DFT results

formula, case, method, remark, result
single C-for-Ni substitution 2.1 Å under the mixed Al–Ni termination of NiAl(110), C relaxes off the site, rev-vdW-DF2, "metastable, as the impurity lies over 1 eV lower away from the site", height of the carbon atom over the uppermost atoms of the pristine surface -2.11 Å; off-site displacement of C 1.12 Å; shortest C–Ni distance 1.97 Å; shortest C–Al distance 2.03 Å; Bader charge on C -2.21 e; maximum host-atom displacement Δr_max 0.21 Å
amorphous SiO2 with 4.1 OH/nm², "tricarbonyl(trimethylenemethane)ruthenium adsorbed on a full inhibitor layer of (3-aminopropyl)triethoxysilane (bound by APTES + H* → SiC7H18NO2* + C2H6O; 1.4 per nm²), less one molecule per cell,, 1.45 nm² cell", HSE06-D3(BJ)//r2SCAN+rVV10, not checked against measurements; one patch of a glass that a learned potential made; the slab has a lower form, E_ads of the molecule (negative = bound) -0.88 eV